compound & symmetry & case & functional & remark & result \\
\hline
Pr2ZnBi4 & P-4m2 & - & r2SCAN+rVV10 & - & volumetric mass density 9.46 g/cm^3; formation energy with respect to competing phases 0 meV/atom; total DOS at the Fermi energy 0.30 per eV per atom \\
Zn2Sn2AsP3 & C2 & - & DFT-r2SCAN & - & bulk elastic modulus 71 GPa \\
HoOsGeH & P4/nmm & - & DFT-HSE06 & - & heat of formation -0.57 eV per atom \\
Cs$_3$OI & P6$_3$/mmc, #194 & - & r2SCAN+rVV10 & - & volume per atom 38.9 Å³/atom \\
Tb2PbTe & I41/amd & - & r2SCAN+rVV10 & - & modulus of rigidity (G) 37 GPa; Young's modulus (Y) 92 GPa \\
Ni$_2$Te$_3$O$_8$ & C2/c, #15 & - & r2SCAN+U & - & heat of formation -1.23 eV per atom \\
NiPdSi$_2$ (nickel palladium silicide) & P2$_1$/m, #11 & interstitial sulfur (S$_{\mathrm{i}}$) & DFT-r2SCAN & with the framework broken & single-atom sulfur binding energy in the host -1.94 eV \\
Y$_2$Zr$_3$Si$_4$ (yttrium zirconium silicide) & P4$_1$2$_1$2, #92 & - & r2SCAN+rVV10 & - & net magnetic moment μ 0.00 μB per atom \\
Ti$_3$Ga$_2$N (titanium gallium nitride) & P4$_1$32, #213 & - & DFT-r2SCAN & - & volumetric mass density 6.18 g/cm^3; formation energy with respect to competing phases 44 meV/atom; energy of cohesion 5.10 eV per atom; total DOS at the Fermi energy 0.62 per eV per atom \\
Pt$_3$Ge$_2$ (platinum germanide) & Pnma, #62 & neutral platinum-site vacancy (VPt) & DFT-r2SCAN & - & change in net spin moment caused by a single vacancy 0.00 μB \\
Zr6Ga2C & P21/c & - & DFT-r2SCAN & - & modulus of rigidity (G) 53 GPa; Young's modulus (Y) 137 GPa \\
ScInTe$_3$ (scandium indium telluride) & Cmc2$_1$, #36 & - & DFT-r2SCAN & - & volumetric mass density 5.24 g/cm^3; formation energy with respect to competing phases 16 meV/atom; energy of cohesion 3.58 eV per atom \\
Cu2NiSnO4 & C2/m & - & DFT-r2SCAN & - & largest site-resolved magnetic moment 1.63 μB; net magnetization 0.00 T; E(lowest non-FM order) − E(FM) -7 meV per magnetic atom \\
Hg$_2$CdZnS$_4$ (mercury cadmium zinc sulfide) & I$\bar{4}$2m, #121 & - & HSEsol & - & theoretical band gap 1.32 eV \\
yttrium gallium garnet (Y$_3$Ga$_5$O$_{12}$) & - & interstitial fluorine (F$_{\mathrm{i}}$) & the study of a defect (r2SCAN, against HSE06's band edges) & - & defect formation energy for a midgap Fermi level, minimized over the allowed atomic chemical potentials 2.83 eV; interstitial E$_f$ at E$_F$ = E$_g$/2 (elemental chemical potential) -0.33 eV \\
BaZn3ScGaO7 & P63mc & - & DFT-r2SCAN & - & volume per atom 12.9 Å³/atom \\
La$_{18}$Mn$_8$GeSb$_{36}$ & C2, #5 & - & DFT-r2SCAN & - & largest site-resolved magnetic moment 4.11 μB; net magnetization 0.00 T; modulus of the electron spin polarization P(E$_F$) 0.00 %; E(lowest non-FM order) − E(FM) -27 meV per magnetic atom \\
Ca$_3$Ni$_4$Ge$_4$N$_3$ & I4/mmm, #139 & - & DFT-r2SCAN & - & energy cost of the most favourable interchange of two atoms of different species 2.09 eV \\
Ni$_5$Ga$_6$ intermetallic & Immm, #71 & - & DFT-r2SCAN & - & volumetric mass density 8.51 g/cm^3; formation energy with respect to competing phases 43 meV/atom; energy of cohesion 4.03 eV per atom; total DOS at the Fermi energy 0.40 per eV per atom \\
La$_5$Al$_2$ intermetallic & Ibam, #72 & (130) slab & DFT-r2SCAN & - & WF 3.01 eV \\
MgCdSi$_2$P$_4$ & I$\bar{4}$, #82 & iridium incorporated on the silicon sublattice (IrSi) & the study of a defect (r2SCAN, against HSE06's band edges) & - & defect formation energy for a midgap Fermi level, minimized over the allowed atomic chemical potentials 3.03 eV; defect formation energy E$_f$ (most stable site, E$_F$ at mid-gap, growth conditions favoring the defect) 3.03 eV \\
Ca$_6$Pt$_5$ intermetallic & Immm, #71 & (001) slab & DFT-r2SCAN & - & WF 2.59 eV \\
Zr$_4$PdCd intermetallic & P4/mmm, #123 & - & DFT-r2SCAN & - & modulus of rigidity (G) 40 GPa; Young's modulus (Y) 107 GPa \\
Cu$_2$BeSnTe$_4$ (copper beryllium tin telluride) & I$\bar{4}$2m, #121 & (110) slab & r2SCAN+rVV10 & - & surface energy γ 0.53 J/m^2 \\